Calculated properties

1. hexagonal BN, N_{B}, at the measured lattice, charge +2, atom: B with 3 N at 1.41 to 1.52 Å, 2.5 Å from the defect: r2SCAN ground-state Bader charge of B 2.22 e, shift in the QTAIM atomic charge of B from its value in the defect-free crystal 0.00 e